formula  case  method  remark  surface stress along the cell's 3.20 Å edge (positive if tensile) [N/m]  surface stress perpendicular to the cell's 3.20 Å edge (positive if tensile) [N/m]  magnitude of the shear surface stress along the cell's 3.20 Å edge [N/m]
free-standing rutile (P42/mnm) SnO2(100) slab with 6 cation layers  clean surface  r²SCAN+rVV10  not checked against measurements  4.79  -0.21  0.00